Computed values

Crystal & Space group & System & Theory & Remark & Result \\
\hline
Rh1 Sn2 & I4/mcm, tetragonal & Ni$_{\mathrm{Sn}}$, 1 in 16 & LDA & doubtful: it includes the strain energy of another functional's geometry & substitution energy 1.70 eV \\
Ge2 Hf1 O8 Ti1 & Imm2, orthorhombic & H$_{\mathrm{i}}^{×}$, 24-atom cell & LDA & doubtful & net spin magnetisation per cell 0.017 μ_B; maximum site-projected spin moment 0.014 μ_B \\
Co1 In1 Sb1 & F-43m, cubic & Va$_{\mathrm{In}}^{×}$, 24-atom cell & HSE06 & - & electronic density of states near the Fermi level (within about 0.4 eV) 0.549 states/eV per atom \\
Au1 Hf2 N1 & P6$_{3}$/mmc, hexagonal & Sb$_{\mathrm{Au}}$, 1 in 8 & HSEsol & - & electronic density of states near the Fermi level (within about 0.4 eV) 0.311 states/eV per atom \\
hexagonal beta-CuCNS & - & substitutional boron impurity at the copper site, substitution level 1/8 & PET-OMat-S (machine-learned potential) & - & substitution energy 2.23 eV \\
NpO2F2 & R-3m & sheet, 2 layers & HISS & - & net magnetic moment μ 0.20 μB per atom \\
Nb5 Si4 & P6$_{3}$/mcm, hexagonal & As$_{\mathrm{Si}}$ (8-fold site), 1 in 16 & r2SCAN+SOC & - & electronic density of states near the Fermi level (within about 0.4 eV) 0.524 states/eV per atom \\
Pb1 Sn3 Te4 & Cmmm, orthorhombic & - & WC & - & Hill shear modulus 30.25 GPa; modulus of elasticity (Hill average) 75.57 GPa; ν$_{H}$ 0.249; longitudinal wave speed c$_{L}$ in a polycrystal 3.614 km s⁻¹; transverse acoustic velocity v$_{T}$ in polycrystalline form 2.090 km s⁻¹; Debye temperature from elastic constants 217.1 K \\